DFT results

PET-MAD-S 1.6 (machine-learned potential) gives RaSr2Se3 (P-3m1) (+2% biaxial strain in the (11-20) plane) an elastic strain energy of 6.223 meV atom⁻¹ and a mean biaxial stress (tension positive) of 1.405 GPa.

Stillinger-Weber (force field) gives CdZnSSe (Pmm2, no. 25) (+2.4% biaxial strain in the (001) plane) an elastic strain energy of 9.098 meV atom⁻¹ and a mean biaxial stress (tension positive) of 2.509 GPa.

PET-OMat-S (machine-learned potential) gives Sr$_4$Sc$_4$In$_3$Ga (I4mm, no. 107) (-2% uniaxial strain along [110]) an elastic strain energy of 2.423 meV atom⁻¹ and an applied uniaxial stress (σ > 0 for tension) of -1.145 GPa.

r²SCAN+SOC gives AlIn3P3Sb (Pm) (+2.4% uniaxial strain along [100]) an elastic strain energy of 2.923 meV atom⁻¹ and an applied uniaxial stress (σ > 0 for tension) of 1.520 GPa.

r²SCAN gives Cd$_3$ZnS$_3$Te (Pm, no. 6) (-0.5% biaxial strain in the (010) plane) an elastic strain energy of 0.336 meV atom⁻¹ and a mean biaxial stress (tension positive) of -0.414 GPa.

HSE06 gives VPd3 (Pm-3m) (+1.6% biaxial strain in the (111) plane) (remark: not the ground state; doubtful) an elastic strain energy of -12.53 meV atom⁻¹.

PET-OMat-S (machine-learned potential) predicts that MnP-type PtGe (+1.5% biaxial strain in the (001) plane) has an elastic strain energy of 4.621 meV atom⁻¹ and a mean biaxial stress (tension positive) of 2.793 GPa.

optPBE-vdW gives ferroelectric orthorhombic HfO$_2$ (+1% uniaxial strain along [100]) an elastic strain energy of 0.953 meV atom⁻¹ and an applied uniaxial stress (σ > 0 for tension) of 2.910 GPa.